Calculated properties

Within r²SCAN, the Ti-Co-Al compound Ti2Co3Al2 (R3m) is found to have a ΔHf of -0.07 eV per atom.
Within DFT-LDA, cubic Ca3PCl3 is found to have a ΔHf of -2.21 eV per atom.
Ca4PdAu2Ag (R-3m) was studied in GGA-PBEsol, where its ΔHf equals -0.61 eV per atom.
molybdenum nitride (Mo3N2) (R-3m) was studied in GGA-PBEsol, where its ΔHf equals -0.51 eV per atom.